Simulation summary

Si located at the Σ5 (001) twist grain boundary of bcc Mo (one impurity atom per 0.99 nm²) was studied in r²SCAN (remark: only its sign was checked against measurements), where its solute-induced change in the work of separation per solute atom in the Rice-Wang model, solute staying where cleavage leaves it (negative = embrittling) equals -0.35 eV and its change in ideal work of separation per area, solute remaining where cleavage leaves it equals -0.06 J/m².
the reaction RhCp(CO)2* + O* → RhCp(CO)* + CO2* on Rh(211) was studied in rev-vdW-DF2 (remark: this method missed its lab check; a bond is so stretched that an adsorbate may be little more than its pieces; the saddle is only one stage's, and another may be higher; the barrier may be far too high, as the path may not begin at the reactant's lowest pose; DFT didn't follow the whole path), where its energy barrier measured from the isolated adsorbed reactants equals 1.56 eV.
Within r²SCAN+rVV10//rev-vdW-DF2, Al(CH3CH(CH2)CH3)I2* → Al(CH3CH(CH2)CH3)I* + I* on the Al-terminated Al3Ta(110) surface (remark: this method puts whole depositions too far uphill) is found to have a ΔE_rxn (species adsorbed separately) of 0.28 eV.
the short-circuited CoSi2/o-Hf0.5Zr0.5O2/CoSi2 heterostructure (polar Pca2_1 phase, Si-terminated electrodes, all layers (001)-oriented) (8 cation planes thick, ordered alloy, fluorite-type CoSi2 strained to fit the film, abrupt single-domain model, polarization counted from cubic fluorite, with 1 O removed for each outermost cation at its top interface, polarized away from the top interface) was studied in HSE06 band edges on the r²SCAN+rVV10 line-up (remark: this method missed its lab check; the electrode is strained by up to 5.1%), where its n-type Schottky barrier with polarisation pointing away from the interface equals 1.96 eV, its electron barrier Φe at the interface with positive bound polarization charge equals 1.95 eV, its p-type SBH (polarization away from the interface) equals 3.81 eV and its hole Schottky barrier height with polarization pointing toward the interface equals 3.81 eV.
Within RPBE + defect scattering theory, Cu(Ta) in TaSi2 (tantalum silicide) in P6222 (remark: not checked against measurements) is found to have a Δρ0,avg/c in the dilute limit of 70.4 μΩ cm per at.%.
Within HSE06-D3(BJ)//r²SCAN+rVV10, the reaction Mo(CO)5* + H2 → Mo(CO)4(H2)* + CO on amorphous SiO2 (4.1 OH/nm²) after the reaction Mo(CO)6 → Mo(CO)5* + CO (1.45 nm² surface unit cell) (remark: not checked against measurements; one patch of a glass that a learned potential made; the slab has a lower form) is found to have a reaction energy with the products still adsorbed, referenced to the separated reactants of 0.71 eV, an energy of the separated products relative to the separated reactants of 0.86 eV and a by-product desorption energy of 0.15 eV.
A Zn atom (bonded to 4 O; 3.76 Å from the defect) at an O vacancy (charge +2; the missing O was bonded to 4 Zn; nearest metals Zn at 1.9 Å, Zn at 2.4 Å, Zn at 2.7 Å, Zn at 2.8 Å and Ga at 3.1 Å) in amorphous Ga-Zn oxide (Ga:Zn = 1:5) was studied in HSE06 on r²SCAN geometries (remark: such values missed their lab check; a learned potential made the glass; includes a lasting rearrangement of the glass), where its zinc-67 quadrupolar coupling C_Q equals 20.6 MHz.
Within r²SCAN+rVV10, the band of the antisymmetric Ru-N stretch of NH bonded to N and two Ru (mixed with the skeletal bend at NH bonded to N and two Ru; one mode per cell) at the reacting site after the step N2H4 → NHNH2* + H* (N2H4 dissociates at a bond to H) on bare Ru(0001) surface (1.0 nm² supercell) (remark: the product may have lower forms) is found to have a mean bond length ⟨r⟩ of the stretching bonds of 2.115 Å, a Cartesian spring constant between the bonded atoms along the internuclear axis of 6.2 eV/Å² and a contribution of the assigned motion to the band of 66 %.
Within PBEsol, r-TiO2 (rutile phase) ((111) epilayer, in-plane biaxial strain -1%, space group C2/m, rutile prototype axes a ≤ b, monodomain, strain clamped, T = 0 K) (remark: the same calculation in r2SCAN+rVV10 missed its lab check; functionals disagree over twofold along one direction; its symmetry isn't settled; undoped rutile TiO2 comes out much too soft) is found to have a mean zero-frequency dielectric permittivity ε(0) of 391, an out-of-plane static dielectric constant of 690, a total (electronic + ionic) dielectric constant along a of 282, a static relative permittivity along the b axis of 282 and an εc(0) of 610.
Within r²SCAN+rVV10 with HSE06 band edges, Zn(W) in 2H-S2W (remark: a lower state may be missing) is found to have a lowest stable charge state of -2 e.
the gas-phase dipolar dissociation SiH3(NC4H8) + e⁻ → SiH3⁻ + NC4H8⁺ (rearranged) + e⁻ (ligand: pyrrolidino) was studied in ωB97M-V//ωB97X-D3(BJ) (remark: not checked against measurements), where its minimum energy thermochemically required for the reaction at 0 K equals 7.54 eV.
An O atom (of a hydroxyl; neighbours Ga at 1.89 Å (which has 4 O), Ga at 1.92 Å (4 O); H at 1.003 Å; 1.0 Å from the defect) at interstitial H (charge -1; as a hydroxyl; nearest metals Ga at 2.3 Å, In at 2.4 Å, Ga at 2.4 Å, Ga at 2.6 Å and In at 3.0 Å) in amorphous InGaZnO4 (a-InGaZnO4) was studied in LAK on r²SCAN geometries (remark: such values missed their lab check; a learned potential made the glass; metals trap two of the electrons, and in HSE06 such forms are almost never as stable as charge +1; includes a lasting rearrangement of the glass), where its ¹⁷O C_Q equals 5.02 MHz and its electric field gradient asymmetry parameter equals 0.74.
manganese at the Σ9 (221)[1-10] symmetric tilt grain boundary in fcc copper (one impurity atom per 0.77 nm²) was studied in r²SCAN (remark: this method missed its lab check), where its energy change on moving the solute from a substitutional site in bulk Cu to the most stable segregation site equals -0.11 eV.
Within CCSD(T)//ωB97X-D3(BJ), the gas-phase dissociative ionization e⁻ + BMe2Cl → BMe2⁺ + Cl + 2 e⁻ (remark: not checked against measurements) is found to have a minimum energy thermochemically required for the reaction at 0 K of 11.40 eV.
PbTiO3 (perovskite) (biaxially strained (001) film, ε = +1%, Amm2 structure, pseudocubic axes apc ≤ bpc) was studied in PBEsol (remark: the same calculation in PBEsol on the r2SCAN+rVV10 structure missed its lab check), where its ε∞,aa equals 7.21, its high-frequency relative permittivity ε∞ in the b direction equals 7.21 and its high-frequency dielectric constant along c equals 7.62.
the gas-phase ion-pair dissociation e⁻ + IrH2F2 → IrH2F⁺ + F⁻ + e⁻ was studied in CCSD(T)//ωB97X-D3(BJ) (remark: not checked against measurements), where its minimum energy thermochemically required for the reaction at 0 K equals 10.30 eV.